{"formula": "(In + W)-doped rutile TiO2 (16-f.u. cell, Ti sites substituted with 2 In and 1 W)", "case": "most favorable arrangement found, P1 symmetry, no external stress", "xc": "r2SCAN+rVV10", "remark": "not checked against measurements; the rutile cell can't hold a distortion that may lower it", "greatest distance of any O atom from its ideal site [Å]": 0.21}
{"formula": "Ruddlesden-Popper Sr5Ti4O13 with 2 Sn for Ti in 2 formula units", "case": "lowest arrangement found, stress-free, space group Aea2", "xc": "r2SCAN+rVV10", "remark": "not checked against measurements; its symmetry isn't settled", "greatest distance of any O atom from its ideal site [Å]": 0.48}
{"formula": "Lu/Ta co-substituted anatase TiO2 with 1 Lu and 1 Ta on the Ti sublattice per 16 f.u.", "case": "lowest in energy of the configurations tested, no applied stress, space group Pm", "xc": "r2SCAN+rVV10", "remark": "not checked against measurements", "greatest distance of any O atom from its ideal site [Å]": 0.22}